Computed values

At the optB88-vdW//r²SCAN+rVV10 level, the reaction [C2F3O2]* + HfCl4 → Cl* + [C2F3O2]HfCl3* at a full inhibitor layer of CF3COOH (bound by CF3COOH + OH* → C2O2F3* + H2O; 4.2 per nm²), less one molecule per cell, on amorphous HfO2 surface with an OH density of 6.7 nm⁻² (A = 1.19 nm² per cell) (remark: not checked against measurements; one patch of a glass that a learned potential made) shows a reaction energy to the adsorbed products, relative to the separated reactants of -0.54 eV.

At the rev-vdW-DF2//r²SCAN+rVV10 level, the etch step (*N)3SiF + COF2(g) → (*N)2SiF2 + *N(COF) (COF2 breaking the Si-N back bond) on amorphous Si3N4 with 4.3 × 10¹⁴ F/cm² and 4.3 × 10¹⁴ NH/cm² (Si center, neighbors before reaction F (1.58 Å), N (1.73 Å), N (1.77 Å) and N (1.80 Å), scission of the 1.77 Å bond, 1.16 nm² cell) (remark: not checked against measurements; its edge-sharing tetrahedra may be unusually reactive; one patch of a glass that a learned potential made; one site of one small amorphous model; the surface is metastable, as it has a lower form) shows an E(product) − E(separated reactants) of -1.13 eV.

According to optB88-vdW//rev-vdW-DF2, the surface reaction HCN_ads → CN_ads + H_ads on HfN(100), Hf/N termination (remark: not checked against measurements; the program warned about an electronic state) has a ΔEr (each adsorbed species calculated separately) of -0.48 eV.

At the optB88-vdW//rev-vdW-DF2 level, the surface reaction N(CH3)3_ads → CH3N(CH2)CH3_ads + H_ads on Al3Sc(111), Al/Sc termination (remark: not checked against measurements) shows a ΔEr (each adsorbed species calculated separately) of 0.00 eV.

At the r²SCAN+rVV10 level, the reaction Mo(CO)6 → Mo(CO)5* + CO at a full inhibitor layer of bis(dimethylamino)dimethylsilane (bound by SiMe2(NMe2)2 + H* → SiC4H12N* + C2H7N; 1.8 per nm²), less one molecule per cell, on amorphous Al2O3 surface with an OH density of 7.2 nm⁻² (A = 1.11 nm² per cell) (remark: not checked against measurements; one patch of a glass that a learned potential made; the slab has a lower form) shows a reaction energy to the adsorbed products, relative to the separated reactants of -0.41 eV and an overall reaction energy, separated reactants to separated products of -0.17 eV.

At the RPBE//rev-vdW-DF2 level, the surface reaction CH3CH2CH3_ads → CH3CH2CH2_ads + H_ads on NiAl(110), Al/Ni termination (remark: not checked against measurements) shows a ΔEr (each adsorbed species calculated separately) of 1.05 eV.

According to optB88-vdW//r²SCAN+rVV10, the reaction MoO2Cl2 → MoO2Cl* + Cl* on Ru(0001) surface covered by a quarter monolayer of oxygen on hcp sites in a (2×2) pattern (A = 1.01 nm² per cell) (remark: not checked against measurements) has an annealed-surface reaction energy, separated reactants to adsorbed products of -2.61 eV.

According to rev-vdW-DF2, the ligand detachment step on Al3Ta(110) with Al termination (Ta(CH3CH(CH2)CH3)(CH3)3Cl* → Ta(CH3)3Cl* + CH3CH(CH2)CH3*) (remark: this method puts whole depositions too far uphill) has a ΔEr (each adsorbed species calculated separately) of -1.13 eV.

At the r²SCAN+rVV10//rev-vdW-DF2 level, Ta(NH2)Br2* + HBr* formation from Ta(HBr)(NH2)Br2* on the (10-11) plane of ε-TaN with a terminating N layer (remark: this method puts whole depositions too far uphill) shows a ΔEr (each adsorbed species calculated separately) of -0.58 eV.

At the r²SCAN+rVV10 level, the reaction GeH3SiH3(g) → GeH3* + SiH3* (dissociative adsorption; the two halves go to opposite ends of two neighbouring dimers) at whichever two nearby dimer atoms give the lowest path (bare Si and bare Si) on adsorbate-free Si(001)-(2×1) (A = 2.36 nm² per surface cell) (remark: not checked against measurements; other bonds change too) shows an energy of the product relative to the separated reactants of -3.46 eV.

According to PBE0-D3(BJ) on r²SCAN+rVV10 geometries, the reaction B-N + NH3 → B-NH2 + H-N of one molecule with one B-N bond in a-SiBCN (8 at.% H, Si28B24N54C8H10 supercell) (min. found across such bonds) (remark: the same calculation in r2SCAN+rVV10 missed its lab check on reaction energies; the glass is a bond-switching model; this glass's gap and easiest reactions may be those of defects) has an E(product) − E(empty glass) − E(free molecule) of -2.25 eV.

At the RPBE//rev-vdW-DF2 level, the reaction Pt(CO)* → Pt* + CO* on Si-terminated PtSi(011) (axes b < a < c) (remark: this method puts whole depositions too far uphill) shows a ΔEr (each adsorbed species calculated separately) of 1.72 eV.